Computed values

Q: What does DFT-r2SCAN give for the (11-20) facet of hexagonal CrNbC2 (space group P-6m2) (slab thickness = 7.3 Å) (remark: doubtful)?
A: The density of states within about 0.2 eV of the Fermi level is 0.745 states/eV per atom.

Task: estimate the DFT-r2SCAN result for Al at the Si position (Al_Si) in tetragonal YRu2Si2 (space group I4/mmm) (1/10 substitution).
Answer: substitution energy 1.2 eV

Q: What does DFT-PBE give for a 2D form of Sb2Te2Se (remark: doubtful: it includes the strain energy of another functional's geometry)?
A: The energy of mixing from Sb2Se3 and Sb2Te3 as such sheets is -5.093 meV/atom.

Q: What does PET-OMat-S+D3(BJ) (machine-learned potential) give for a neutral Ga-on-P antisite (next to 3 Al and 1 Ga) in GaAlP2 (space group R3m) (28-atom cell, from the pure elements)?
A: The formation energy is 3.4 eV.

Q: What does DFT-HSE06 give for the (111) facet of cubic Ag2O (space group Pn-3m) (slab thickness = 10.9 Å)?
A: The ionization potential is 5.7 eV.

Task: estimate the PBE+D3 result for the (100) facet of orthorhombic ordered Ge0.5Si0.5O2 (space group Cmmm) (slab thickness = 12.3 Å).
Answer: ionization potential 7.9 eV

Task: estimate the DFT-PBE result for a neutral missing N atom (v_N) (site 6 of 16) in triclinic Si2GeN4 (space group P1) (28-atom cell, chemical potentials of the pure elements).
Answer: formation energy 5.3 eV

Q: What does DFT-PBEsol give for PdNi (space group C2/m)?
A: The density of states within about 0.4 eV of the Fermi level is 1.446 states/eV per atom, the spin polarisation near the Fermi level is -57.06 % and the largest spin moment on one atom is 0.818 μB.

Q: What does DFT-PBEsol give for the (100) facet of orthorhombic Ag3Sn (slab thickness = 7.1 Å)?
A: The theoretical band gap is 0.0 eV.
In experiments on bulk Ag3Sn (Pmmn), the band gap is 0 eV (a metal, no gap).

Q: What does rSCAN give for a 2D form of rhombohedral Hf3SSe5 (space group R3) (1L)?
A: The ionization potential is 6.1 eV.

Task: estimate the PET-OMAD-S (machine-learned potential) result for I at the Te position (I_Te) (next to 3 Sc) in rhombohedral ScSbSeTe2 (space group R3m) (1/14 substitution) (remark: doubtful: it includes the strain energy of another functional's geometry).
Answer: substitution energy -0.7 eV

Q: What does DFT-r2SCAN give for the (110) facet of orthorhombic Ba2PtH6 (space group Cmce) (slab thickness = 10.9 Å) (remark: doubtful: it includes the strain energy of another functional's geometry)?
A: The surface energy is 0.6 J/m².

Q: What does DFT-PBEsol give for the (11-20) facet of rhombohedral PbSnSSe (space group R3m) (slab thickness = 4.2 Å)?
A: The ionization potential is 4.7 eV.

Task: estimate the PET-MAD-S 1.6 (machine-learned potential) result for the (010) surface of InSe (space group Pnnm) (11.1 Å film).
Answer: surface energy 0.8 J/m²

Q: What does DFT (LDA) give for a sheet of NbWSn2S8 (space group Cm) (1 layer)?
A: The density of states within about 0.2 eV of the Fermi level is 0.393 states/eV per atom.

Q: What does DFT-PBE give for the (100) surface of TaVN (space group P4/nmm) (6.1 Å film)?
A: The density of states within about 0.2 eV of the Fermi level is 0.964 states/eV per atom.